r²SCAN predicts that a Ga atom (neighbours O at 1.80, 1.83 and 1.90 Å; nearest metal In at 2.95 Å; 1.83 Å from the defect) with the most spin in its sphere at an O vacancy (charge +1; the missing O was bonded to 2 In and 1 Ga; nearest metals Ga at 1.8 Å, In at 2.0 Å, In at 2.5 Å, Ga at 3.5 Å and In at 3.5 Å) in amorphous InGaZnO4 (cooled at 270 K/ps) (remark: a learned potential made the glass; this form is never the stable one in HSE06) has a local s spin magnetization inside the PAW sphere of 0.112 electrons, a p-orbital spin population in the atom's PAW sphere of 0.114 electrons and an atomic d spin population ρd within the PAW radius of 0.004 electrons.
HSE06 on r2SCAN geometries gives an O atom (neighbours Zn at 1.90 Å (which has 3 O), Zn at 2.08 Å (4 O), Zn at 2.14 Å (4 O), In at 2.21 Å (5 O); 2.59 Å from the defect) at an O vacancy holding two H (charge +1; as two H on metals; the missing O was bonded to 2 In and 2 Zn; nearest metals Zn at 1.8 Å, Zn at 2.4 Å, In at 2.5 Å, In at 2.6 Å and Zn at 2.7 Å) in amorphous In-Zn-O with In:Zn = 1:3 (remark: a learned potential made the glass; the structure isn't a minimum in HSE06; this form is never the stable one in HSE06) a local s spin magnetization inside the PAW sphere of 0.001 electrons and a p-orbital spin population in the atom's PAW sphere of 0.068 electrons.
r²SCAN predicts that an H atom (neighbours Ga at 1.68 Å (which has 2 O), Ga at 1.74 Å (4 O); nearest O at 2.52 and 2.67 Å) at an O vacancy holding one H (charge 0; as H on metal; the missing O was bonded to 3 Ga; nearest metals Ga at 1.6 Å, Ga at 1.8 Å, Ga at 2.3 Å, Ga at 3.4 Å and Ga at 3.5 Å) in amorphous Ga-Zn-O with Ga:Zn = 5:1 (remark: a learned potential made the glass; this form is never the stable one in HSE06) has a local s spin magnetization inside the PAW sphere of 0.037 electrons.
HSE06 on r2SCAN geometries predicts that a Zn atom (neighbours O at 1.98, 2.08, 2.09 and 2.16 Å; nearest metal Zn at 2.75 Å; 1.79 Å from the defect) at an O vacancy (charge +1; the missing O was bonded to 2 Ga and 1 Zn; nearest metals Ga at 1.6 Å, Zn at 1.8 Å, Ga at 2.0 Å, Ga at 3.3 Å and Ga at 3.4 Å) in amorphous phase of In-Ga-Zn-O with 1:1:4 cation stoichiometry (remark: a learned potential made the glass; it may ionize in a larger cell; this form is never the stable one in HSE06) has a local s spin magnetization inside the PAW sphere of 0.023 electrons, a p-orbital spin population in the atom's PAW sphere of 0.019 electrons and an atomic d spin population ρd within the PAW radius of 0.015 electrons.
LAK on r2SCAN geometries predicts that an O atom (neighbours Ga at 1.82 Å (which has 3 O), Ga at 1.90 Å (4 O), Ga at 1.96 Å (5 O); 2.89 Å from the defect) at an O vacancy (charge +1; the missing O was bonded to 2 Ga and 1 Zn; nearest metals Ga at 1.9 Å, Zn at 2.0 Å, Ga at 2.2 Å, Ga at 3.2 Å and Ga at 3.5 Å) in amorphous Ga-Zn-O with Ga:Zn = 2:1 (remark: a learned potential made the glass; this form is never the stable one in HSE06) has a local s spin magnetization inside the PAW sphere of 0.008 electrons and a p-orbital spin population in the atom's PAW sphere of 0.077 electrons.
r²SCAN predicts that an O atom (neighbours Ga at 1.83 Å (which has 3 O), Zn at 1.93 Å (4 O), Zn at 1.96 Å (4 O); 2.92 Å from the defect) at an O vacancy (charge +1; the missing O was bonded to 1 Ga and 3 Zn; nearest metals Ga at 2.0 Å, Zn at 2.2 Å, Zn at 2.3 Å, Zn at 2.7 Å and Zn at 3.3 Å) in amorphous Ga-Zn-O with Ga:Zn = 1:2 (remark: a learned potential made the glass; this form is never the stable one in HSE06) has a local s spin magnetization inside the PAW sphere of 0.007 electrons and a p-orbital spin population in the atom's PAW sphere of 0.077 electrons.
HSE06 on r2SCAN geometries gives a Zn atom (neighbours O at 2.00, 2.13, 2.14 and 2.24 Å; nearest metal Zn at 2.81 Å; 1.55 Å from the defect) with the most spin in its sphere at an O vacancy (charge +1; the missing O was bonded to 1 Ga and 3 Zn; nearest metals Zn at 1.6 Å, Zn at 1.7 Å, Zn at 2.4 Å, Ga at 3.1 Å and Ga at 3.3 Å) in amorphous Ga-Zn oxide (Ga:Zn = 1:1) (remark: a learned potential made the glass; this form is never the stable one in HSE06) a local s spin magnetization inside the PAW sphere of 0.079 electrons, a p-orbital spin population in the atom's PAW sphere of 0.056 electrons and an atomic d spin population ρd within the PAW radius of 0.006 electrons.
r²SCAN gives an O atom (neighbours Ga at 1.84 Å (which has 3 O), Zn at 1.92 Å (3 O), Zn at 1.94 Å (4 O); 2.8 Å from the defect) at an O vacancy (charge +1; the missing O was bonded to 1 Ga and 3 Zn; nearest metals Ga at 1.8 Å, Zn at 2.3 Å, Zn at 2.3 Å, Zn at 2.4 Å and Zn at 3.5 Å) in amorphous Ga-Zn-O with Ga:Zn = 1:5 (remark: a learned potential made the glass; this form is never the stable one in HSE06) a local s spin magnetization inside the PAW sphere of 0.006 electrons and a p-orbital spin population in the atom's PAW sphere of 0.097 electrons.
r²SCAN gives an O atom (neighbours Ga at 1.82 Å (which has 4 O), Ga at 1.88 Å (4 O), In at 2.15 Å (4 O); 2.83 Å from the defect) at an O vacancy (charge +1; the missing O was bonded to 1 In and 3 Ga; nearest metals Ga at 2.1 Å, In at 2.1 Å, Ga at 2.2 Å, Ga at 2.4 Å and Ga at 3.2 Å) in amorphous In-Ga-O with In:Ga = 1:2 (remark: a learned potential made the glass; it may ionize in a larger cell; this form is never the stable one in HSE06) a local s spin magnetization inside the PAW sphere of 0.011 electrons and a p-orbital spin population in the atom's PAW sphere of 0.047 electrons.
r²SCAN predicts that a Zn atom (neighbours O at 1.92, 1.97, 2.05 and 2.05 Å; H at 1.70 Å; nearest metal In at 2.91 Å; 1.7 Å from the defect) at interstitial H (charge 0; as H on metal; nearest metals Zn at 1.7 Å, Ga at 2.0 Å, Zn at 2.3 Å, Ga at 2.5 Å and Ga at 3.4 Å) in amorphous In-Ga-Zn oxide (In:Ga:Zn = 1:1:2) (remark: a learned potential made the glass; the structure isn't a minimum in HSE06; this form is never the stable one in HSE06) has a local s spin magnetization inside the PAW sphere of -0.010 electrons, a p-orbital spin population in the atom's PAW sphere of -0.004 electrons and an atomic d spin population ρd within the PAW radius of 0.082 electrons.
HSE06 on r2SCAN geometries predicts that a Zn atom (neighbours O at 1.91, 1.97 and 1.99 Å; H at 1.79 Å; nearest metal In at 2.94 Å; 1.79 Å from the defect) at an O vacancy holding two H (charge +1; as two H on metals; the missing O was bonded to 3 In and 1 Zn; nearest metals In at 2.0 Å, Zn at 2.1 Å, In at 2.3 Å, In at 2.5 Å and Zn at 3.6 Å) in amorphous phase of In-Ga-Zn-O with 2:1:2 cation stoichiometry (remark: a learned potential made the glass; the structure isn't a minimum in HSE06; this form is never the stable one in HSE06) has a local s spin magnetization inside the PAW sphere of 0.001 electrons, a p-orbital spin population in the atom's PAW sphere of 0.005 electrons and an atomic d spin population ρd within the PAW radius of 0.005 electrons.
HSE06 on r2SCAN geometries predicts that a Ga atom (neighbours O at 1.84, 1.91, 1.91 and 1.92 Å; nearest metal In at 3.06 Å; 4.52 Å from the defect) at an O vacancy (charge +1; the missing O was bonded to 1 In, 1 Ga and 1 Zn; nearest metals In at 1.9 Å, Zn at 2.0 Å, Ga at 2.7 Å, Zn at 3.4 Å and Ga at 3.5 Å) in amorphous In-Ga-Zn oxide (In:Ga:Zn = 1:2:1) (remark: a learned potential made the glass; it may ionize in a larger cell; this form is never the stable one in HSE06) has a local s spin magnetization inside the PAW sphere of 0.003 electrons, a p-orbital spin population in the atom's PAW sphere of 0.001 electrons and an atomic d spin population ρd within the PAW radius of 0.001 electrons.
LAK on r2SCAN geometries gives a Ga atom (neighbours O at 1.83, 1.88, 1.89 and 1.96 Å; nearest metal Ga at 2.94 Å; 1.82 Å from the defect) at an O vacancy (charge +1; the missing O was bonded to 1 In and 2 Ga; nearest metals Ga at 1.8 Å, Ga at 1.9 Å, In at 2.2 Å, Ga at 3.0 Å and Ga at 3.2 Å) in amorphous phase of In-Ga-Zn-O with 1:4:1 cation stoichiometry (remark: a learned potential made the glass; this form is never the stable one in HSE06) a local s spin magnetization inside the PAW sphere of 0.014 electrons, a p-orbital spin population in the atom's PAW sphere of 0.019 electrons and an atomic d spin population ρd within the PAW radius of 0.011 electrons.
HSE06 on r2SCAN geometries predicts that an O atom (neighbours Ga at 1.89 Å (which has 5 O), Ga at 1.90 Å (3 O), In at 2.16 Å (6 O), Zn at 2.32 Å (5 O); 3.0 Å from the defect) at an O vacancy holding one H (charge 0; as H on metal; the missing O was bonded to 1 Ga and 2 Zn; nearest metals Ga at 1.7 Å, Zn at 1.8 Å, Zn at 2.2 Å, Zn at 2.6 Å and Ga at 3.2 Å) in amorphous phase of In-Ga-Zn-O with 1:3:6 cation stoichiometry (remark: a learned potential made the glass; this form is never the stable one in HSE06) has a local s spin magnetization inside the PAW sphere of 0.005 electrons and a p-orbital spin population in the atom's PAW sphere of 0.032 electrons.
r²SCAN predicts that a Ga atom (neighbours O at 1.79, 1.82 and 1.86 Å; nearest metal Ga at 2.72 Å; 1.69 Å from the defect) at an O vacancy holding one H (charge 0; as H on metal; the missing O was bonded to 3 Ga; nearest metals Ga at 1.7 Å, Ga at 2.0 Å, Ga at 2.1 Å, Ga at 3.4 Å and Ga at 3.6 Å) in amorphous In-Ga-Zn oxide (In:Ga:Zn = 1:3:2) (remark: a learned potential made the glass; this form is never the stable one in HSE06) has a local s spin magnetization inside the PAW sphere of 0.041 electrons, a p-orbital spin population in the atom's PAW sphere of 0.065 electrons and an atomic d spin population ρd within the PAW radius of 0.015 electrons.
r²SCAN predicts that an O atom (neighbours Zn at 2.09 Å (which has 4 O), In at 2.14 Å (4 O), In at 2.15 Å (6 O), In at 2.33 Å (5 O); 2.88 Å from the defect) at an O vacancy (charge +1; the missing O was bonded to 4 In; nearest metals In at 2.1 Å, In at 2.2 Å, In at 2.5 Å, In at 2.6 Å and In at 3.6 Å) in amorphous phase of In-Ga-Zn-O with 3:1:1 cation stoichiometry (remark: a learned potential made the glass; the structure isn't a minimum in HSE06; this form is never the stable one in HSE06) has a local s spin magnetization inside the PAW sphere of 0.004 electrons and a p-orbital spin population in the atom's PAW sphere of 0.058 electrons.
LAK on r2SCAN geometries gives a Zn atom (neighbours O at 1.91, 1.97, 1.97 and 2.06 Å; H at 1.80 Å; nearest metal Ga at 2.93 Å; 1.8 Å from the defect) at interstitial H (charge 0; as H on metal; nearest metals Zn at 1.8 Å, Zn at 1.9 Å, In at 2.0 Å, Zn at 2.4 Å and Ga at 3.2 Å) in amorphous phase of In-Ga-Zn-O with 2:1:1 cation stoichiometry (remark: a learned potential made the glass; this form is never the stable one in HSE06) a local s spin magnetization inside the PAW sphere of -0.007 electrons, a p-orbital spin population in the atom's PAW sphere of -0.009 electrons and an atomic d spin population ρd within the PAW radius of 0.073 electrons.
LAK on r2SCAN geometries gives an O atom (neighbours Ga at 1.85 Å (which has 3 O), Ga at 1.87 Å (5 O), Ga at 1.95 Å (5 O); 3.43 Å from the defect) at an O vacancy holding one H (charge 0; as H on metal; the missing O was bonded to 3 Ga; nearest metals Ga at 1.8 Å, Ga at 2.2 Å, Ga at 2.2 Å, Ga at 3.0 Å and Ga at 3.2 Å) in amorphous Ga2O3 (remark: a learned potential made the glass; this form is never the stable one in HSE06) a local s spin magnetization inside the PAW sphere of 0.005 electrons and a p-orbital spin population in the atom's PAW sphere of 0.037 electrons.
HSE06 on r2SCAN geometries gives an In atom (neighbours O at 2.05, 2.06 and 2.11 Å; nearest metal In at 3.09 Å; 2.18 Å from the defect) at an O vacancy (charge +1; the missing O was bonded to 4 In; nearest metals In at 2.1 Å, In at 2.2 Å, In at 2.3 Å, In at 2.7 Å and Ga at 3.6 Å) in amorphous In-Ga oxide (In:Ga = 2:1) (remark: a learned potential made the glass; this form is never the stable one in HSE06) a local s spin magnetization inside the PAW sphere of 0.043 electrons, a p-orbital spin population in the atom's PAW sphere of 0.044 electrons and an atomic d spin population ρd within the PAW radius of 0.016 electrons.
r²SCAN predicts that an In atom (neighbours O at 2.09, 2.13, 2.19, 2.29, 2.45 and 2.54 Å; nearest metal Zn at 2.98 Å; 5.24 Å from the defect) at an O vacancy (charge +1; the missing O was bonded to 1 In and 3 Zn; nearest metals In at 2.0 Å, Zn at 2.4 Å, Zn at 2.5 Å, Zn at 2.7 Å and Zn at 3.7 Å) in amorphous phase of In-Ga-Zn-O with 5:1:6 cation stoichiometry (remark: a learned potential made the glass; this form is never the stable one in HSE06) has a local s spin magnetization inside the PAW sphere of 0.001 electrons, a p-orbital spin population in the atom's PAW sphere of 0.001 electrons and an atomic d spin population ρd within the PAW radius of 0.000 electrons.
r²SCAN predicts that an In atom (neighbours O at 2.06, 2.08, 2.14, 2.19 and 2.20 Å; nearest metal In at 3.19 Å; 2.48 Å from the defect) at interstitial H (charge 0; as H on metal; nearest metals Zn at 1.7 Å, In at 2.1 Å, In at 2.5 Å, Zn at 2.9 Å and Zn at 3.0 Å) in amorphous In-Zn-O with In:Zn = 1:2 (remark: a learned potential made the glass; the structure isn't a minimum in HSE06; this form is never the stable one in HSE06) has a local s spin magnetization inside the PAW sphere of -0.002 electrons, a p-orbital spin population in the atom's PAW sphere of -0.002 electrons and an atomic d spin population ρd within the PAW radius of 0.001 electrons.
HSE06 on r2SCAN geometries gives an In atom (neighbours O at 2.12, 2.14, 2.17, 2.19, 2.25 and 2.36 Å; nearest metal Zn at 3.02 Å; 3.52 Å from the defect) at interstitial H (charge 0; as H on metal; nearest metals Zn at 1.7 Å, Zn at 1.9 Å, In at 2.7 Å, Ga at 3.1 Å and In at 3.3 Å) in amorphous phase of In-Ga-Zn-O with 3:1:2 cation stoichiometry (remark: a learned potential made the glass; the structure isn't a minimum in HSE06; this form is never the stable one in HSE06) a local s spin magnetization inside the PAW sphere of -0.001 electrons, a p-orbital spin population in the atom's PAW sphere of -0.001 electrons and an atomic d spin population ρd within the PAW radius of 0.000 electrons.
HSE06 on r2SCAN geometries predicts that a Ga atom (neighbours O at 1.82, 1.88, 1.90, 1.91 and 2.34 Å; nearest metal Ga at 2.77 Å; 4.6 Å from the defect) at an O vacancy (charge +1; the missing O was bonded to 3 Ga; nearest metals Ga at 1.8 Å, Ga at 1.8 Å, Ga at 2.1 Å, Ga at 3.6 Å and Ga at 3.7 Å) in amorphous In-Ga-O with In:Ga = 1:5 (remark: a learned potential made the glass; this form is never the stable one in HSE06) has a local s spin magnetization inside the PAW sphere of 0.005 electrons, a p-orbital spin population in the atom's PAW sphere of 0.003 electrons and an atomic d spin population ρd within the PAW radius of 0.001 electrons.
LAK on r2SCAN geometries gives an In atom (neighbours O at 2.08, 2.14, 2.16, 2.17 and 2.19 Å; H at 2.43 Å; nearest metal Zn at 3.05 Å; 2.43 Å from the defect) at interstitial H (charge 0; as H on metal; nearest metals Zn at 1.7 Å, Zn at 1.8 Å, In at 2.4 Å, Zn at 3.2 Å and In at 3.3 Å) in amorphous In-Zn oxide (In:Zn = 1:1) (remark: a learned potential made the glass; the structure isn't a minimum in HSE06; this form is never the stable one in HSE06) a local s spin magnetization inside the PAW sphere of -0.002 electrons, a p-orbital spin population in the atom's PAW sphere of -0.002 electrons and an atomic d spin population ρd within the PAW radius of 0.002 electrons.
r²SCAN gives a Zn atom (neighbours O at 1.91, 1.95 and 1.96 Å; H at 1.73 Å; nearest metal Zn at 2.97 Å; 1.73 Å from the defect) at interstitial H (charge 0; as H on metal; nearest metals Zn at 1.7 Å, Zn at 1.7 Å, Zn at 2.4 Å, Zn at 2.7 Å and Zn at 2.8 Å) in amorphous In-Zn oxide (In:Zn = 1:5) (remark: a learned potential made the glass; this form is never the stable one in HSE06) a local s spin magnetization inside the PAW sphere of -0.006 electrons, a p-orbital spin population in the atom's PAW sphere of 0.013 electrons and an atomic d spin population ρd within the PAW radius of 0.048 electrons.
LAK on r2SCAN geometries predicts that an In atom (neighbours O at 2.08, 2.14, 2.15, 2.16, 2.19 and 2.54 Å; nearest metal In at 3.07 Å; 5.44 Å from the defect) at an O vacancy (charge +1; the missing O was bonded to 4 In; nearest metals In at 2.0 Å, In at 2.3 Å, In at 2.4 Å, In at 2.8 Å and Zn at 3.7 Å) in amorphous In-Zn-O with In:Zn = 2:1 (remark: a learned potential made the glass; the structure isn't a minimum in HSE06; it may ionize in a larger cell; this form is never the stable one in HSE06) has a local s spin magnetization inside the PAW sphere of 0.002 electrons, a p-orbital spin population in the atom's PAW sphere of 0.001 electrons and an atomic d spin population ρd within the PAW radius of 0.001 electrons.
LAK on r2SCAN geometries predicts that an O atom (neighbours In at 2.10 Å (which has 4 O), Zn at 2.13 Å (5 O), In at 2.27 Å (6 O), In at 2.29 Å (4 O); 3.31 Å from the defect) at an O vacancy holding one H (charge 0; as H on metal; the missing O was bonded to 2 In, 1 Ga and 1 Zn; nearest metals Zn at 1.9 Å, In at 1.9 Å, Zn at 2.7 Å, In at 2.7 Å and In at 3.5 Å) in amorphous phase of In-Ga-Zn-O with 4:1:1 cation stoichiometry (remark: a learned potential made the glass; it may ionize in a larger cell; this form is never the stable one in HSE06) has a local s spin magnetization inside the PAW sphere of 0.007 electrons and a p-orbital spin population in the atom's PAW sphere of 0.053 electrons.
r²SCAN gives an O atom (neighbours Ga at 1.98 Å (which has 5 O), In at 2.11 Å (5 O), In at 2.31 Å (5 O), In at 2.33 Å (4 O); 2.78 Å from the defect) at an O vacancy (charge +1; the missing O was bonded to 2 In and 1 Ga; nearest metals In at 2.0 Å, In at 3.0 Å, Ga at 3.1 Å, Ga at 3.2 Å and Ga at 3.3 Å) in amorphous In-Ga oxide (In:Ga = 1:1) (remark: a learned potential made the glass; this form is never the stable one in HSE06) a local s spin magnetization inside the PAW sphere of 0.008 electrons and a p-orbital spin population in the atom's PAW sphere of 0.053 electrons.
HSE06 on r2SCAN geometries predicts that an In atom (neighbours O at 2.10, 2.11, 2.15, 2.25, 2.29 and 2.63 Å; nearest metal Ga at 3.12 Å; 4.17 Å from the defect) at an O vacancy (charge +1; the missing O was bonded to 2 In and 1 Ga; nearest metals In at 1.7 Å, Ga at 1.8 Å, In at 2.5 Å, Ga at 2.9 Å and Zn at 3.0 Å) in amorphous phase of In-Ga-Zn-O with 2:3:1 cation stoichiometry (remark: a learned potential made the glass; this form is never the stable one in HSE06) has a local s spin magnetization inside the PAW sphere of 0.003 electrons, a p-orbital spin population in the atom's PAW sphere of 0.003 electrons and an atomic d spin population ρd within the PAW radius of 0.001 electrons.
HSE06 on r2SCAN geometries predicts that an In atom (neighbours O at 2.11, 2.12, 2.17, 2.17 and 2.21 Å; nearest metal Ga at 3.06 Å; 2.15 Å from the defect) at an O vacancy (charge +1; the missing O was bonded to 1 In and 2 Ga; nearest metals In at 2.1 Å, Ga at 2.2 Å, Ga at 2.4 Å, Ga at 3.2 Å and In at 3.8 Å) in amorphous phase of In-Ga-Zn-O with 3:2:1 cation stoichiometry (remark: a learned potential made the glass; this form is never the stable one in HSE06) has a local s spin magnetization inside the PAW sphere of 0.003 electrons, a p-orbital spin population in the atom's PAW sphere of 0.003 electrons and an atomic d spin population ρd within the PAW radius of 0.002 electrons.